Ta₂Mo (P-3m1) by SevenNet-l3i5 (machine-learned potential) -> Hill-averaged shear modulus G_H 42.79 GPa, isotropic Young's modulus in the Voigt–Reuss–Hill (VRH) scheme 120.5 GPa, C11 277.7 GPa, C12 194.4 GPa, C13 186.5 GPa, C33 288.4 GPa
YLa (P-6m2) by PET-OMat-S (machine-learned potential) -> Hill-averaged shear modulus G_H 13.89 GPa, isotropic Young's modulus in the Voigt–Reuss–Hill (VRH) scheme 36.04 GPa, C11 45.97 GPa, C12 18.56 GPa, C13 21.54 GPa, C33 53.33 GPa
KPN₂ (Fd-3m) by DFT-r2SCAN -> Hill-averaged shear modulus G_H 118.2 GPa, isotropic Young's modulus in the Voigt–Reuss–Hill (VRH) scheme 293.0 GPa, C11 278.2 GPa, C12 142.1 GPa, C44 171.1 GPa
LaYIr₄ (F-43m) by DFT-PBEsol -> Hill-averaged shear modulus G_H 80.95 GPa, isotropic Young's modulus in the Voigt–Reuss–Hill (VRH) scheme 214.6 GPa, C11 288.0 GPa, C12 163.0 GPa, C44 96.26 GPa, orientationally averaged unscreened plasma frequency 2.182 eV
Cu₃AlGa₂O₆ (C2/m) by DFT-PBEsol -> Hill-averaged shear modulus G_H 68.81 GPa, isotropic Young's modulus in the Voigt–Reuss–Hill (VRH) scheme 182.2 GPa, ν (Hill average) 0.324, polycrystalline longitudinal sound velocity 6.668 km/s, transverse acoustic velocity v_T in polycrystalline form 3.405 km/s
Ti₂N₂S (I4/mmm) by SG4 -> Hill-averaged shear modulus G_H 36.35 GPa, isotropic Young's modulus in the Voigt–Reuss–Hill (VRH) scheme 100.6 GPa, C11 186.2 GPa, C12 141.8 GPa, C13 107.5 GPa
Li₂BaP₂ (I4/mmm) by PET-MAD-S 1.6 (machine-learned potential) -> Hill-averaged shear modulus G_H 42.28 GPa, isotropic Young's modulus in the Voigt–Reuss–Hill (VRH) scheme 97.07 GPa, C11 108.6 GPa, C12 28.94 GPa, C13 18.86 GPa, C33 73.05 GPa
Al4Se3S2 (C2/m) by MACE-MPA-0 (machine-learned potential) -> Hill-averaged shear modulus G_H 34.61 GPa, isotropic Young's modulus in the Voigt–Reuss–Hill (VRH) scheme 84.33 GPa, ν (Hill average) 0.218, polycrystalline longitudinal sound velocity 5.031 km/s, transverse acoustic velocity v_T in polycrystalline form 3.019 km/s, θ_D from elastic constants 367.1 K
Hg4S3Te (P-4m2) by DFT-PBEsol -> Hill-averaged shear modulus G_H 12.99 GPa, isotropic Young's modulus in the Voigt–Reuss–Hill (VRH) scheme 36.11 GPa, C11 81.69 GPa, C12 35.11 GPa, C13 48.56 GPa, C33 63.36 GPa
CaTi2Cu3 (P4/mmm) by SevenNet-0 (machine-learned potential) -> Hill-averaged shear modulus G_H 19.74 GPa, isotropic Young's modulus in the Voigt–Reuss–Hill (VRH) scheme 54.89 GPa, C11 100.1 GPa, C12 73.28 GPa, C13 71.77 GPa, C33 123.7 GPa
Nb4V2Cu3Au (Amm2) by PET-OMAD-S (machine-learned potential) -> Hill-averaged shear modulus G_H 46.10 GPa, isotropic Young's modulus in the Voigt–Reuss–Hill (VRH) scheme 127.0 GPa, Γ-point frequency of the computational cell's topmost phonon branch 278.5 cm-1, ΔH_mix relative to Nb₂VAu₂ (I4/mmm) and Nb₂VCu₂ (I4/mmm) -5.494 meV per atom, ν (Hill average) 0.377, polycrystalline longitudinal sound velocity 4.925 km/s
LuRu₂B₂ (I4/mmm) by SevenNet-l3i5 (machine-learned potential) (remark: doubtful: this method may have relaxed the cell to another structure than the given one) -> Hill-averaged shear modulus G_H 80.30 GPa, isotropic Young's modulus in the Voigt–Reuss–Hill (VRH) scheme 211.7 GPa, C11 265.2 GPa, C12 175.7 GPa, C13 139.2 GPa, C33 309.7 GPa
BaSrMg₄ (F-43m) by PET-OMAD-S (machine-learned potential) -> Hill-averaged shear modulus G_H 10.91 GPa, isotropic Young's modulus in the Voigt–Reuss–Hill (VRH) scheme 28.05 GPa, C11 33.99 GPa, C12 15.73 GPa, C44 12.29 GPa, ν (Hill average) 0.286
Hg₄SSe₂Te (P-4m2) by Stillinger-Weber (force field) -> Hill-averaged shear modulus G_H 17.45 GPa, isotropic Young's modulus in the Voigt–Reuss–Hill (VRH) scheme 47.02 GPa, C11 73.08 GPa, C12 35.26 GPa, C13 43.58 GPa, C33 70.62 GPa
BiSbIn₂O₆ (Pmn2₁) by DFT-PBEsol -> Hill-averaged shear modulus G_H 54.42 GPa, isotropic Young's modulus in the Voigt–Reuss–Hill (VRH) scheme 143.4 GPa, Γ-point frequency of the computational cell's topmost phonon branch 553.5 cm-1, ΔH_mix relative to BiInO₃ (Pnma) and SbInO₃ (Pnma) 6.267 meV per atom, ν (Hill average) 0.318, polycrystalline longitudinal sound velocity 5.021 km/s
NbMo₂Al (Ama2) by PET-MAD-S 1.6 (machine-learned potential) -> Hill-averaged shear modulus G_H 109.3 GPa, isotropic Young's modulus in the Voigt–Reuss–Hill (VRH) scheme 271.8 GPa, ν (Hill average) 0.243, polycrystalline longitudinal sound velocity 6.296 km/s, transverse acoustic velocity v_T in polycrystalline form 3.666 km/s, θ_D from elastic constants 481.3 K
Ag₂ScGaSSe₃ (P1) by PET-OMAD-S (machine-learned potential) -> Hill-averaged shear modulus G_H 10.28 GPa, isotropic Young's modulus in the Voigt–Reuss–Hill (VRH) scheme 29.04 GPa, ν (Hill average) 0.413, polycrystalline longitudinal sound velocity 3.688 km/s, transverse acoustic velocity v_T in polycrystalline form 1.423 km/s, θ_D from elastic constants 165.4 K
Na3AgI3Br (Pm-3m) by DFT-PBEsol -> Hill-averaged shear modulus G_H 10.70 GPa, isotropic Young's modulus in the Voigt–Reuss–Hill (VRH) scheme 28.00 GPa, C11 46.05 GPa, C12 13.49 GPa, C44 8.03 GPa
WTiS₂Se₂ (P-6m2) by HSE06+D3(BJ) -> Hill-averaged shear modulus G_H 39.94 GPa, isotropic Young's modulus in the Voigt–Reuss–Hill (VRH) scheme 99.17 GPa, C11 203.3 GPa, C12 61.37 GPa, C13 11.62 GPa, C33 79.44 GPa
Sn₉Si (R3m) by PET-OMat-S (machine-learned potential) -> Hill-averaged shear modulus G_H 20.54 GPa, isotropic Young's modulus in the Voigt–Reuss–Hill (VRH) scheme 51.98 GPa, C11 68.01 GPa, C12 24.30 GPa, C13 18.29 GPa, C33 74.98 GPa
MgIn₂GeN₄ (I-42m) by PET-OMat-S (machine-learned potential) -> Hill-averaged shear modulus G_H 66.53 GPa, isotropic Young's modulus in the Voigt–Reuss–Hill (VRH) scheme 170.3 GPa, C11 190.1 GPa, C12 94.13 GPa, C13 106.1 GPa, C33 170.5 GPa
TiZn₂Ge (P4/mmm) by PET-MAD-S 1.6 (machine-learned potential) -> Hill-averaged shear modulus G_H 55.15 GPa, isotropic Young's modulus in the Voigt–Reuss–Hill (VRH) scheme 140.8 GPa, C11 193.5 GPa, C12 70.71 GPa, C13 69.56 GPa, C33 146.8 GPa
Sn₆Se₅Te (C2/m) by PET-OMAD-S (machine-learned potential) -> Hill-averaged shear modulus G_H 22.18 GPa, isotropic Young's modulus in the Voigt–Reuss–Hill (VRH) scheme 57.88 GPa, ν (Hill average) 0.305, polycrystalline longitudinal sound velocity 3.540 km/s, transverse acoustic velocity v_T in polycrystalline form 1.875 km/s, θ_D from elastic constants 207.8 K
Cu₂HgCl₂Br₂ (C2) by GFN1-xTB (tight binding) -> Hill-averaged shear modulus G_H 7.22 GPa, isotropic Young's modulus in the Voigt–Reuss–Hill (VRH) scheme 18.71 GPa, ν (Hill average) 0.295, polycrystalline longitudinal sound velocity 2.258 km/s, transverse acoustic velocity v_T in polycrystalline form 1.217 km/s
TaVN₂ (Pmma) by MACE-MPA-0 (machine-learned potential) -> Hill-averaged shear modulus G_H 131.9 GPa, isotropic Young's modulus in the Voigt–Reuss–Hill (VRH) scheme 346.3 GPa, ν (Hill average) 0.313, polycrystalline longitudinal sound velocity 6.692 km/s, transverse acoustic velocity v_T in polycrystalline form 3.493 km/s, θ_D from elastic constants 540.4 K
AgInSiS₄ (I-4) by PET-OMat-S (machine-learned potential) -> Hill-averaged shear modulus G_H 19.41 GPa, isotropic Young's modulus in the Voigt–Reuss–Hill (VRH) scheme 48.26 GPa, C11 48.90 GPa, C12 21.25 GPa, C13 23.72 GPa, C33 46.82 GPa
CdIn4As4Se (R3m) by DFT-PBEsol -> Hill-averaged shear modulus G_H 23.71 GPa, isotropic Young's modulus in the Voigt–Reuss–Hill (VRH) scheme 62.12 GPa, C11 91.84 GPa, C12 38.99 GPa, C13 32.85 GPa, C33 97.95 GPa
Zn₅S₃TeSe (P1) by MACE-MPA-0 (machine-learned potential) -> Hill-averaged shear modulus G_H 27.99 GPa, isotropic Young's modulus in the Voigt–Reuss–Hill (VRH) scheme 72.51 GPa, Γ-point frequency of the computational cell's topmost phonon branch 284.8 cm-1, ΔH_mix relative to Zn₅S₃Se₂ (C2) and Zn₅S₃Te₂ (C2) 6.509 meV per atom, ν (Hill average) 0.295, polycrystalline longitudinal sound velocity 4.559 km/s
Rb₄AuICl₂ (P2/m) by DFT-PBEsol -> Hill-averaged shear modulus G_H 6.56 GPa, isotropic Young's modulus in the Voigt–Reuss–Hill (VRH) scheme 16.93 GPa, ν (Hill average) 0.290, polycrystalline longitudinal sound velocity 2.397 km/s, transverse acoustic velocity v_T in polycrystalline form 1.304 km/s, θ_D from elastic constants 127.0 K
RbKCaSnO₄ (P2/m) by MACE-MPA-0+D3(BJ) (machine-learned potential) -> Hill-averaged shear modulus G_H 46.97 GPa, isotropic Young's modulus in the Voigt–Reuss–Hill (VRH) scheme 117.5 GPa, Γ-point frequency of the computational cell's topmost phonon branch 518.1 cm-1, ΔH_mix relative to K₂CaSnO₄ (P2/m) and Rb₂CaSnO₄ (P2/m) -9.754 meV per atom, ν (Hill average) 0.250, polycrystalline longitudinal sound velocity 5.508 km/s
Mo₂NbRu₂Cu (P4mm) by PET-OMat-S (machine-learned potential) -> Hill-averaged shear modulus G_H 77.93 GPa, isotropic Young's modulus in the Voigt–Reuss–Hill (VRH) scheme 208.0 GPa, C11 348.7 GPa, C12 99.75 GPa, C13 182.0 GPa, C33 261.0 GPa
Ga5As4Bi (Imm2) by PET-OMat-S (machine-learned potential) -> Hill-averaged shear modulus G_H 32.47 GPa, isotropic Young's modulus in the Voigt–Reuss–Hill (VRH) scheme 80.70 GPa, ν (Hill average) 0.242, polycrystalline longitudinal sound velocity 4.142 km/s, transverse acoustic velocity v_T in polycrystalline form 2.415 km/s, θ_D from elastic constants 270.7 K